Task: estimate the PBEsol+DMFT result for cubic Rh3SmC (space group Pm-3m).
Answer: largest long-lived d-shell local moment in the paramagnetic state 0.000 Bohr magnetons, maximum equal-time d-shell moment 1.242 Bohr magnetons and mass enhancement m*/m 1.100

Q: What does PBEsol+DMFT give for monoclinic IrMn5 (space group C2/m) (remark: not the ground state)?
A: The largest long-lived d-shell local moment in the paramagnetic state is 1.076 Bohr magnetons, the maximum equal-time d-shell moment is 2.306 Bohr magnetons and the mass enhancement m*/m is 2.057.

Q: What does PBEsol+DMFT give for orthorhombic PdRbCsS2 (space group Imm2)?
A: The largest long-lived d-shell local moment in the paramagnetic state is 0.013 Bohr magnetons and the maximum equal-time d-shell moment is 0.789 Bohr magnetons.

Q: What does PBEsol+DMFT give for tetragonal Ru2La2GeSi (space group P4mm) (at 4 gigapascals)?
A: The largest long-lived d-shell local moment in the paramagnetic state is 0.033 Bohr magnetons, the maximum equal-time d-shell moment is 1.458 Bohr magnetons and the mass enhancement m*/m is 1.048.

Q: What does PBEsol+DMFT give for hexagonal Cu2V (space group P6/mmm)?
A: The largest long-lived d-shell local moment in the paramagnetic state is 0.349 Bohr magnetons, the maximum equal-time d-shell moment is 1.996 Bohr magnetons and the mass enhancement m*/m is 1.384.

Task: estimate the PBEsol+DMFT result for CsAg2RhCl6 (space group R-3).
Answer: largest long-lived d-shell local moment in the paramagnetic state 0.038 Bohr magnetons and maximum equal-time d-shell moment 1.089 Bohr magnetons

Task: estimate the PBEsol+DMFT result for trigonal PdTaTe3S (space group P3m1).
Answer: largest long-lived d-shell local moment in the paramagnetic state 0.041 Bohr magnetons, maximum equal-time d-shell moment 0.920 Bohr magnetons and mass enhancement m*/m 1.016

Q: What does PBEsol+DMFT give for rhombohedral Zr5TiC3 (space group R3)?
A: The largest long-lived d-shell local moment in the paramagnetic state is 0.103 Bohr magnetons, the maximum equal-time d-shell moment is 1.539 Bohr magnetons and the mass enhancement m*/m is 1.025.

Task: estimate the PBEsol+DMFT result for monoclinic NbCrSr2O6 (space group C2/m) (remark: not the ground state).
Answer: largest long-lived d-shell local moment in the paramagnetic state 2.879 Bohr magnetons and maximum equal-time d-shell moment 3.039 Bohr magnetons

Task: estimate the PBEsol+DMFT result for monoclinic CuMgF4 (space group P21/c).
Answer: largest long-lived d-shell local moment in the paramagnetic state 0.969 Bohr magnetons and maximum equal-time d-shell moment 0.986 Bohr magnetons

Task: estimate the PBEsol+DMFT result for K2PdSe2 (space group Immm).
Answer: largest long-lived d-shell local moment in the paramagnetic state 0.000 Bohr magnetons and maximum equal-time d-shell moment 0.771 Bohr magnetons

Task: estimate the PBEsol+DMFT result for CaRu2S6 (space group P-31m).
Answer: largest long-lived d-shell local moment in the paramagnetic state 0.042 Bohr magnetons and maximum equal-time d-shell moment 1.335 Bohr magnetons